Q: What does r²SCAN+rVV10 give for the reaction SiH4 → SiH3* + H* (opening one of the surface's Si-Si bonds) on Si(100)-(2×1), with one H on each dimer atom (1.18 nm² cell) (remark: this method missed its lab check on barriers)?
A: The reaction barrier from the adsorbed state is 2.35 eV and the ETS − E(separated reactants) is 2.16 eV.

Task: estimate the ωB97M-V//r²SCAN+rVV10 with a CCSD(T) cluster correction result for the etch step (*O)3SiF + H2O(g) → (*O)2SiF(OH) + *OH (H2O breaking the Si-O back bond) on hydroxylated (101) surface of α-cristobalite SiO₂ with 4.9 single silanol groups nm⁻² (surface area of 1.63 nm² per cell) (remark: r2SCAN+rVV10 missed its lab check on barriers; a higher saddle may lie on the way).
Answer: energy barrier from the adsorbed state 1.89 eV, transition-state energy vs. reactants at infinite separation 1.26 eV and transition-state energy relative to the final state, ETS − EFS 0.73 eV